Computed values

We ran HSE06 on Ag₃MgF₇ (space group C2/m, No. 12) and found that its sizes of the largest moments within atomic spheres (Ag) is 0.60 μB and its sizes of the largest moments within atomic spheres (F) is 0.10 μB.